With r²SCAN, we obtain for Zn interstitial at the perfect screw (0°) dislocation in gallium monoarsenide (GaAs) (F-43m, #216) (Burgers vector 1/2⟨110⟩, line along ⟨110⟩, core structure: glide set, reconstructed with a double period, one defect per 16.0 Å of line) a distance from Zn to its nearest atom (in the bulk, charge +2) of 2.51 Å and a Löwdin charge of Zn (in the bulk, charge +2) of 1.40 e.